compound	symmetry	system	theory	formation energy of ionized Ga at the VBM [eV]
Al₃BeSiAs₅	No. 3	Ga_Si	derived from HSE06, and from a hydrogen-like model (on r²SCAN's band mass), and from the study of a defect (r²SCAN, against HSE06's band edges)	-0.76